Relaxed structures from a DFT study of interstitial Pd at the 30° Shockley partial in Si (Fd-3m)

They can include metastable forms and reference structures, such as a clean host or a free molecule. Learned potentials proposed many of the starting structures, and made any amorphous part.

The defect in the dipole's cell (PdSi576), relaxed in r2SCAN:
577
Lattice="20.5541 -18.8822 0.9265 19.5229 18.8822 -0.7957 0 0 15.3992" pbc="T T T"
Si 11.994 9.029 -0.321
Si 27.568 9.824 -0.263
Si 16.501 5.888 -0.152
Si 25.383 6.67 -0.174
Si 25.363 9.019 -0.183
Si 14.235 9.807 -0.203
Si 14.262 12.174 -0.182
Si 16.551 3.532 -0.085
Si 23.226 3.53 -0.07
Si 23.173 5.883 -0.124
Si 18.726 6.667 -0.123
Si 18.708 9.024 -0.138
Si 20.932 9.806 -0.133
Si 20.941 12.163 -0.105
Si 23.16 12.948 -0.13
Si 16.504 12.952 -0.116
Si 23.195 15.305 -0.065
Si 21.018 2.74 -0.046
Si 16.566 15.311 -0.039
Si 18.807 16.106 -0.014
Si 12.379 -0.411 0.14
Si 18.912 -0.398 0.082
Si 14.551 0.389 0.067
Si 21.116 0.386 0.062
Si 12.422 -2.779 0.266
Si 25.738 -2.743 0.266
Si 28.096 -6.65 0.399
Si 10.288 -6.035 0.437
Si 10.284 -3.727 0.437
Si 30.321 -3.42 0.41
Si 30.337 -5.822 0.485
Si 8.049 -6.727 0.557
Si 5.878 -2.774 0.672
Si 32.607 -2.699 0.797
Si 5.953 -0.393 0.85
Si 3.789 0.409 0.942
Si 39.561 -0.408 1.072
Si 37.374 0.399 1.125
Si 4.066 2.764 1.164
Si 6.334 3.531 1.243
Si 32.825 -0.359 1.264
Si 6.378 5.896 1.318
Si 33.117 3.612 1.438
Si 33.134 5.95 1.483
Si 8.627 6.65 1.516
Si 28.7 6.718 1.613
Si 28.688 9.056 1.634
Si 10.876 9.845 1.573
Si 9.186 -0.625 1.717
Si 10.95 2.694 1.68
Si 30.908 2.877 1.657
Si 13.137 5.879 1.679
Si 26.503 5.899 1.741
Si 15.359 9.029 1.736
Si 13.174 3.516 1.761
Si 26.545 3.547 1.793
Si 19.843 5.881 1.811
Si 15.368 6.667 1.758
Si 22.061 6.664 1.802
Si 22.039 9.016 1.789
Si 17.591 9.809 1.783
Si 24.255 9.799 1.752
Si 24.255 12.147 1.776
Si 17.609 12.168 1.812
Si 19.839 12.953 1.83
Si 28.824 -0.373 1.94
Si 17.68 2.744 1.863
Si 24.347 2.746 1.857
Si 19.897 3.526 1.869
Si 19.891 15.31 1.903
Si 22.116 16.106 1.885
Si 15.596 -0.4 2.042
Si 22.26 -0.401 1.984
Si 11.246 0.368 2.037
Si 17.801 0.391 2.004
Si 24.46 0.392 1.953
Si 17.969 -16.114 2.098
Si 20.194 -15.318 2.08
Si 20.172 -3.536 2.115
Si 15.724 -2.754 2.128
Si 22.387 -2.754 2.121
Si 20.242 -12.961 2.152
Si 15.823 -12.156 2.206
Si 22.472 -12.177 2.168
Si 15.822 -9.807 2.231
Si 22.488 -9.818 2.196
Si 18.038 -9.026 2.193
Si 24.72 -9.039 2.243
Si 18.014 -6.673 2.18
Si 24.71 -6.677 2.22
Si 13.57 -5.906 2.244
Si 20.231 -5.891 2.17
Si 13.526 -3.553 2.193
Si 26.904 -3.525 2.218
Si 26.942 -5.888 2.296
Si 9.17 -2.885 2.329
Si 29.13 -2.699 2.284
Si 30.889 0.615 2.254
Si 29.202 -9.849 2.399
Si 11.388 -9.065 2.351
Si 11.375 -6.727 2.373
Si 31.451 -6.652 2.451
Si 6.943 -5.958 2.502
Si 6.962 -3.619 2.547
Si 33.699 -5.896 2.653
Si 33.741 -3.529 2.729
Si 7.258 0.365 2.698
Si 36.012 -2.769 2.814
Si 2.721 -0.407 2.862
Si 0.532 0.399 2.916
Si 36.291 -0.415 3.038
Si 34.127 0.39 3.13
Si 7.478 2.706 3.151
Si 34.202 2.769 3.313
Si 32.028 6.718 3.428
Si 9.748 3.434 3.536
Si 29.793 3.717 3.549
Si 9.754 5.826 3.475
Si 29.788 6.025 3.548
Si 11.993 9.032 3.527
Si 11.989 6.651 3.575
Si 14.231 9.818 3.646
Si 27.583 9.809 3.588
Si 14.318 2.735 3.727
Si 27.654 2.77 3.717
Si 16.495 5.883 3.699
Si 23.182 5.883 3.726
Si 18.722 6.665 3.728
Si 25.393 6.675 3.675
Si 18.707 9.023 3.711
Si 25.369 9.024 3.667
Si 20.931 9.807 3.716
Si 14.253 12.189 3.668
Si 20.946 12.164 3.743
Si 16.496 12.956 3.738
Si 23.169 12.95 3.717
Si 27.696 0.403 3.842
Si 21.026 2.742 3.803
Si 16.544 3.525 3.767
Si 23.234 3.529 3.78
Si 16.546 15.316 3.816
Si 23.217 15.308 3.781
Si 18.788 16.107 3.839
Si 18.951 -0.396 3.923
Si 25.523 -0.398 3.917
Si 14.438 0.385 3.949
Si 21.154 0.389 3.905
Si 21.278 -16.115 3.998
Si 16.886 -15.312 4.047
Si 23.52 -15.321 4.022
Si 19.052 -2.75 4.029
Si 12.226 -0.429 4.047
Si 16.919 -12.956 4.113
Si 23.577 -12.962 4.096
Si 19.139 -12.171 4.086
Si 19.146 -9.815 4.115
Si 21.37 -9.033 4.118
Si 21.35 -6.676 4.103
Si 16.902 -5.892 4.106
Si 23.576 -5.898 4.13
Si 16.846 -3.54 4.054
Si 23.524 -3.541 4.065
Si 12.415 -2.775 4.123
Si 25.745 -2.745 4.105
Si 25.819 -12.187 4.16
Si 12.508 -9.834 4.247
Si 25.845 -9.819 4.181
Si 14.713 -9.028 4.166
Si 14.692 -6.68 4.157
Si 28.093 -6.658 4.248
Si 28.085 -9.038 4.297
Si 10.245 -5.915 4.294
Si 30.332 -5.837 4.34
Si 10.225 -3.555 4.301
Si 30.342 -3.449 4.274
Si 8.046 -6.727 4.409
Si 5.92 -2.793 4.515
Si 6.135 -0.431 4.637
Si 32.626 -2.731 4.654
Si 3.928 0.391 4.746
Si 30.934 0.611 4.714
Si 32.986 -0.401 5.026
Si 39.493 -0.407 4.958
Si 37.3 0.397 5.023
Si 4.085 2.756 5.003
Si 6.348 3.52 5.077
Si 6.386 5.888 5.159
Si 33.134 3.613 5.259
Si 33.14 5.95 5.328
Si 30.934 2.861 5.378
Si 8.632 6.647 5.362
Si 10.875 9.843 5.424
Si 10.922 2.68 5.544
Si 13.128 5.868 5.53
Si 28.699 6.718 5.513
Si 28.689 9.055 5.509
Si 13.159 3.501 5.614
Si 26.544 3.546 5.642
Si 26.501 5.899 5.597
Si 15.361 6.662 5.607
Si 22.062 6.664 5.649
Si 15.356 9.026 5.581
Si 22.038 9.016 5.637
Si 17.59 9.805 5.631
Si 24.253 9.798 5.601
Si 24.251 12.146 5.631
Si 28.987 -0.357 5.693
Si 17.684 2.745 5.709
Si 24.346 2.745 5.713
Si 19.9 3.528 5.716
Si 19.845 5.882 5.658
Si 17.611 12.165 5.658
Si 19.842 12.952 5.675
Si 19.894 15.309 5.743
Si 22.123 16.107 5.724
Si 15.63 -0.401 5.847
Si 17.825 0.392 5.827
Si 24.445 0.391 5.839
Si 20.184 -15.318 5.937
Si 22.247 -0.402 5.858
Si 17.955 -16.116 5.957
Si 20.236 -12.961 6.005
Si 22.466 -12.173 6.021
Si 22.487 -9.814 6.047
Si 18.039 -9.025 6.044
Si 18.013 -6.673 6.034
Si 20.23 -5.891 6.022
Si 13.532 -3.556 6.042
Si 20.174 -3.537 5.965
Si 15.728 -2.754 5.97
Si 22.39 -2.755 5.97
Si 11.089 0.348 5.987
Si 15.827 -12.155 6.052
Si 15.823 -9.806 6.081
Si 24.721 -9.034 6.094
Si 24.715 -6.67 6.069
Si 13.575 -5.909 6.086
Si 26.949 -5.879 6.143
Si 26.916 -3.511 6.063
Si 29.153 -2.691 6.123
Si 29.202 -9.852 6.248
Si 11.388 -9.068 6.177
Si 11.379 -6.732 6.174
Si 31.446 -6.656 6.308
Si 9.144 -2.874 6.307
Si 6.937 -5.96 6.356
Si 6.944 -3.623 6.426
Si 33.691 -5.897 6.515
Si 33.73 -3.529 6.598
Si 35.994 -2.765 6.676
Si 2.78 -0.406 6.656
Si 0.588 0.398 6.721
Si 7.092 0.394 6.652
Si 36.153 -0.401 6.935
Si 9.142 -0.622 6.962
Si 33.944 0.421 7.045
Si 7.449 2.724 7.021
Si 34.16 2.783 7.169
Si 9.746 5.83 7.329
Si 32.031 6.716 7.276
Si 9.733 3.442 7.392
Si 29.856 3.536 7.39
Si 29.834 5.899 7.392
Si 11.985 6.647 7.425
Si 11.994 9.025 7.374
Si 27.568 9.823 7.438
Si 16.5 5.888 7.547
Si 25.383 6.671 7.525
Si 25.363 9.02 7.516
Si 14.233 9.809 7.494
Si 14.259 12.177 7.515
Si 27.854 0.418 7.637
Si 14.331 2.736 7.573
Si 27.662 2.764 7.56
Si 16.55 3.532 7.614
Si 23.228 3.53 7.63
Si 23.173 5.882 7.576
Si 18.726 6.668 7.576
Si 18.708 9.024 7.56
Si 20.931 9.806 7.566
Si 20.941 12.163 7.594
Si 23.16 12.949 7.569
Si 16.501 12.953 7.583
Si 23.195 15.305 7.634
Si 25.639 -0.396 7.736
Si 21.019 2.74 7.654
Si 16.558 15.312 7.658
Si 18.801 16.106 7.683
Si 21.291 -16.116 7.84
Si 12.379 -0.411 7.84
Si 18.914 -0.398 7.782
Si 14.55 0.389 7.767
Si 21.119 0.386 7.762
Si 16.863 -15.318 7.901
Si 23.531 -15.324 7.862
Si 23.582 -12.964 7.939
Si 19.132 -12.174 7.938
Si 16.839 -3.538 7.904
Si 23.529 -3.536 7.911
Si 19.046 -2.751 7.878
Si 16.909 -12.96 7.965
Si 25.824 -12.194 8.004
Si 19.145 -9.817 7.965
Si 25.845 -9.825 8.029
Si 14.707 -9.033 8.017
Si 21.369 -9.033 7.969
Si 14.682 -6.684 8.009
Si 21.354 -6.675 7.952
Si 16.892 -5.892 7.957
Si 23.58 -5.894 7.978
Si 12.421 -2.778 7.966
Si 25.755 -2.747 7.951
Si 12.494 -9.82 8.097
Si 28.084 -9.041 8.145
Si 28.088 -6.66 8.099
Si 10.288 -6.035 8.137
Si 10.284 -3.727 8.137
Si 30.327 -3.446 8.127
Si 30.324 -5.838 8.194
Si 8.049 -6.727 8.257
Si 5.878 -2.774 8.371
Si 32.598 -2.72 8.525
Si 5.953 -0.393 8.549
Si 3.789 0.409 8.641
Si 39.555 -0.408 8.766
Si 37.365 0.397 8.817
Si 4.065 2.763 8.863
Si 6.333 3.529 8.942
Si 32.82 -0.381 8.985
Si 6.377 5.894 9.018
Si 33.117 3.606 9.138
Si 33.134 5.946 9.183
Si 8.626 6.647 9.216
Si 28.703 6.715 9.313
Si 28.69 9.054 9.333
Si 10.878 9.833 9.27
Si 9.186 -0.625 9.417
Si 10.95 2.694 9.379
Si 30.912 2.862 9.366
Si 13.137 5.879 9.377
Si 26.506 5.898 9.438
Si 15.359 9.028 9.432
Si 13.174 3.516 9.46
Si 26.549 3.547 9.488
Si 19.843 5.881 9.51
Si 15.368 6.667 9.456
Si 22.06 6.664 9.501
Si 22.038 9.017 9.488
Si 17.591 9.809 9.482
Si 24.254 9.799 9.451
Si 24.255 12.148 9.476
Si 17.609 12.169 9.51
Si 19.839 12.953 9.528
Si 28.836 -0.386 9.644
Si 24.48 0.391 9.643
Si 17.679 2.744 9.562
Si 24.351 2.745 9.554
Si 19.897 3.526 9.568
Si 19.89 15.31 9.599
Si 22.115 16.107 9.583
Si 15.595 -0.4 9.741
Si 22.274 -0.4 9.678
Si 11.246 0.368 9.737
Si 17.8 0.391 9.703
Si 17.966 -16.116 9.797
Si 20.191 -15.32 9.779
Si 20.175 -3.536 9.811
Si 15.724 -2.754 9.828
Si 22.391 -2.753 9.815
Si 20.24 -12.963 9.851
Si 15.822 -12.158 9.906
Si 22.47 -12.179 9.867
Si 15.822 -9.809 9.931
Si 22.486 -9.82 9.896
Si 18.037 -9.026 9.892
Si 24.718 -9.042 9.942
Si 18.015 -6.674 9.879
Si 24.706 -6.68 9.92
Si 13.57 -5.906 9.943
Si 20.231 -5.89 9.868
Si 13.526 -3.552 9.892
Si 26.896 -3.531 9.916
Si 26.937 -5.894 9.997
Si 9.17 -2.884 10.028
Si 29.12 -2.716 9.98
Si 30.897 0.598 9.984
Si 29.2 -9.853 10.099
Si 11.388 -9.065 10.05
Si 11.375 -6.727 10.072
Si 31.453 -6.67 10.149
Si 6.943 -5.957 10.201
Si 6.961 -3.618 10.247
Si 33.699 -5.907 10.357
Si 33.739 -3.543 10.435
Si 7.257 0.365 10.398
Si 36.009 -2.774 10.517
Si 2.719 -0.407 10.559
Si 0.529 0.399 10.611
Si 36.296 -0.42 10.736
Si 34.135 0.387 10.821
Si 7.478 2.706 10.851
Si 34.202 2.767 11.014
Si 32.03 6.719 11.127
Si 9.748 3.433 11.236
Si 9.753 5.825 11.175
Si 29.792 6.024 11.248
Si 11.994 9.029 11.227
Si 29.799 3.715 11.254
Si 11.989 6.648 11.275
Si 14.234 9.81 11.345
Si 27.583 9.809 11.286
Si 14.318 2.736 11.427
Si 27.656 2.776 11.414
Si 16.495 5.884 11.398
Si 23.183 5.882 11.423
Si 18.721 6.665 11.427
Si 25.393 6.674 11.373
Si 18.707 9.023 11.41
Si 25.369 9.023 11.365
Si 20.931 9.807 11.415
Si 14.258 12.178 11.366
Si 20.946 12.164 11.442
Si 16.499 12.954 11.437
Si 23.168 12.95 11.417
Si 27.703 0.413 11.528
Si 21.026 2.742 11.501
Si 16.544 3.526 11.466
Si 23.234 3.528 11.476
Si 16.553 15.314 11.513
Si 23.216 15.308 11.48
Si 18.792 16.106 11.537
Si 18.954 -0.396 11.618
Si 25.53 -0.395 11.618
Si 14.438 0.386 11.648
Si 21.158 0.389 11.598
Si 21.277 -16.116 11.696
Si 16.886 -15.314 11.747
Si 23.519 -15.323 11.721
Si 19.054 -2.749 11.726
Si 12.226 -0.429 11.747
Si 16.919 -12.957 11.813
Si 23.575 -12.964 11.795
Si 19.138 -12.172 11.785
Si 19.145 -9.815 11.814
Si 21.369 -9.034 11.817
Si 21.348 -6.677 11.802
Si 16.902 -5.891 11.805
Si 23.573 -5.899 11.829
Si 16.847 -3.539 11.752
Si 23.517 -3.542 11.761
Si 12.415 -2.775 11.823
Si 25.735 -2.746 11.801
Si 25.817 -12.19 11.86
Si 12.51 -9.833 11.946
Si 25.841 -9.824 11.881
Si 14.714 -9.028 11.865
Si 14.693 -6.679 11.856
Si 28.084 -6.667 11.948
Si 28.08 -9.045 11.997
Si 10.245 -5.915 11.994
Si 30.327 -5.866 12.033
Si 10.225 -3.554 12
Si 30.327 -3.486 11.954
Si 8.046 -6.727 12.108
Si 5.919 -2.792 12.214
Si 6.133 -0.43 12.336
Si 32.622 -2.741 12.371
Si 3.926 0.391 12.445
Si 30.939 0.629 12.45
Si 33.024 -0.394 12.741
Si 39.498 -0.408 12.656
Si 37.307 0.397 12.721
Si 4.085 2.756 12.702
Si 6.347 3.52 12.776
Si 6.386 5.888 12.859
Si 33.139 3.621 12.961
Si 33.145 5.956 13.028
Si 30.941 2.875 13.092
Si 8.632 6.647 13.062
Si 10.877 9.84 13.125
Si 10.922 2.68 13.244
Si 13.127 5.869 13.232
Si 28.697 6.721 13.21
Si 28.688 9.057 13.207
Si 13.159 3.501 13.315
Si 26.541 3.546 13.341
Si 26.5 5.898 13.296
Si 15.362 6.66 13.307
Si 22.062 6.663 13.347
Si 15.357 9.023 13.283
Si 22.038 9.016 13.336
Si 17.591 9.804 13.331
Si 24.253 9.797 13.3
Si 24.25 12.145 13.33
Si 28.908 -0.355 13.416
Si 17.684 2.745 13.408
Si 24.343 2.746 13.412
Si 19.9 3.527 13.415
Si 19.845 5.882 13.357
Si 17.613 12.164 13.358
Si 19.843 12.951 13.375
Si 19.896 15.309 13.443
Si 22.124 16.107 13.424
Si 15.631 -0.401 13.546
Si 17.827 0.393 13.524
Si 24.437 0.392 13.534
Si 20.185 -15.319 13.636
Si 22.242 -0.402 13.554
Si 17.958 -16.115 13.657
Si 20.236 -12.961 13.704
Si 22.465 -12.176 13.72
Si 22.484 -9.817 13.747
Si 18.04 -9.024 13.744
Si 18.013 -6.672 13.733
Si 20.23 -5.891 13.721
Si 13.533 -3.556 13.741
Si 20.172 -3.537 13.664
Si 15.73 -2.754 13.669
Si 22.387 -2.754 13.669
Si 11.089 0.348 13.687
Si 15.83 -12.15 13.752
Si 15.825 -9.803 13.781
Si 24.717 -9.04 13.794
Si 24.707 -6.679 13.769
Si 13.575 -5.909 13.786
Si 26.939 -5.89 13.846
Si 26.865 -3.527 13.773
Si 29.088 -2.732 13.775
Si 29.202 -9.852 13.948
Si 11.388 -9.068 13.875
Si 11.379 -6.731 13.873
Si 31.452 -6.66 14.004
Si 9.144 -2.874 14.006
Si 6.937 -5.96 14.055
Si 6.944 -3.623 14.125
Si 33.701 -5.91 14.214
Pd 31.043 -1.3 14.186
Si 33.755 -3.546 14.294
Si 36.01 -2.767 14.377
Si 2.781 -0.405 14.357
Si 0.589 0.399 14.422
Si 7.092 0.394 14.351
Si 36.178 -0.402 14.639
Si 9.142 -0.622 14.661
Si 33.985 0.442 14.744
Si 7.449 2.724 14.721
Si 34.172 2.8 14.871
Si 9.746 5.83 15.029
Si 32.03 6.717 14.975
Si 9.733 3.442 15.092
Si 29.846 3.546 15.089
Si 29.829 5.906 15.091
Si 11.985 6.649 15.127
Si 14.331 2.736 15.273
Si 27.653 2.766 15.263
Si 25.602 -0.394 15.447
Si 27.802 0.42 15.353
Si 21.292 -16.115 15.54
Si 16.872 -15.309 15.602
Si 23.532 -15.323 15.562
Si 23.583 -12.963 15.639
Si 19.135 -12.171 15.638
Si 16.839 -3.537 15.604
Si 23.518 -3.538 15.616
Si 19.046 -2.751 15.578
Si 16.914 -12.953 15.665
Si 25.826 -12.191 15.704
Si 19.146 -9.814 15.665
Si 25.848 -9.821 15.728
Si 14.707 -9.033 15.716
Si 21.37 -9.032 15.669
Si 14.682 -6.683 15.709
Si 21.352 -6.675 15.652
Si 16.892 -5.891 15.657
Si 23.578 -5.896 15.679
Si 12.493 -9.819 15.796
Si 28.088 -9.034 15.845
